OH adsorbed on dried amorphous SiO2, with strained, exposed Si and 1.4 free OH per nm², coverage 0.69 per nm², intact
functional: rev-vdW-DF2//r²SCAN+rVV10
remark: the same calculation in r2SCAN+rVV10 missed its lab check; one small patch, and a learned potential made the glass; the surface is metastable, as it has a lower form
adsorbate binding energy E_b (more negative = stronger binding): -2.09 eV

amorphous InGaZnO4 of low density (5.24 g/cm³), In atom (bonded to 5 O; 2.63 Å from the defect) at an O vacancy (charge +2; the missing O was bonded to 1 In and 2 Ga; nearest metals Ga at 1.9 Å, Ga at 2.0 Å, In at 2.6 Å, In at 3.0 Å and Zn at 3.5 Å)
functional: LAK on r²SCAN geometries
remark: such values missed their lab check, which had only other elements; a learned potential made the glass
¹¹⁵In C_Q: 152 MHz

amorphous Al2O3 with 7.2×10¹⁴ OH/cm², MoO2Cl2 adsorbed on a full inhibitor layer of hexafluoroacetylacetone (enol) (bound by Hhfac + OH* → C5HO2F6* + H2O; 2.7 per nm²), supercell area 1.11 nm², p_gas = 10 Pa
functional: transition-state theory on ωB97M-V//r²SCAN+rVV10
remark: not checked against measurements; one patch of a glass that a learned potential made; the slab has a lower form; with estimated vibrations
log₁₀ of the equilibrium fractional surface coverage of the undissociated molecule at 400 °C, reactions excluded: -9.8

5-atom Mn nucleus on a Ru(0001) substrate, unreacted with the surface
functional: r²SCAN+rVV10
remark: this method missed its lab check; the program warned about an electronic state
energy of the heaped or upright form less the flat-lying form: 1.61 eV

substrate-free HfO2 film 5 cation layers thick, cut parallel to the (111) plane of the cubic Fm-3m crystal, 2 H2O adsorbed on each surface per 44 Å² cell
functional: LDA on r²SCAN+rVV10 geometries
remark: not checked against measurements
bulk energy difference ΔE, parent phase minus monoclinic (P21/c) phase: 166.0 meV per cation

reaction Al(N(CH3)2)(CH3)* → Al(N(CH3)2)* + CH3* on Mo(321)
functional: r²SCAN+rVV10//rev-vdW-DF2
remark: this method puts whole depositions too far uphill
reaction energy at infinite separation of the adsorbed species: -0.81 eV

beta-Si3N4 (P63/m), germanium–vacancy complex (GeSi–VSi), charge -1, spin 1/2, about C1 symmetry, nucleus: N with 1 N at 1.48 Å, 1 Si at 1.76 Å and 1 Ge at 1.80 Å, part of the defect, 4.04 Å from the atom with the most spin
functional: PBEsol on HSE06 geometries
¹⁴N Fermi contact hyperfine constant: -0.14 MHz
¹⁴N dipolar HFCC A_dip (A∥ = A_iso + 2A_dip): 0.07 MHz
Voronoi spin population of the atom: 0.000 electrons